Calculated properties

crystal	space group	system	functional	volume per atom [Å³ per atom]
Sn$_{2}$NiCu$_{2}$Ag$_{3}$	Pmm2	-0.75% biaxial strain parallel to (001)	r2SCAN	16.2